DFT results

compound  case  functional  remark  interface-averaged electron Schottky barrier in the up-polarized state minus that in the down-polarized state [eV]
a shorted capacitor of polar (Pca21) Hf0.5Zr0.5O2 (001) between Ti-ended TiN(111) electrodes  8 cation planes thick, ordered alloy, rock-salt TiN strained to fit the film, abrupt single-domain model, polarization counted from cubic fluorite, with Pt in place of the metal of the electrode's first plane at its top interface  TASK on r2SCAN+rVV10 geometries  not checked against measurements; an electrode reconstructed  0.47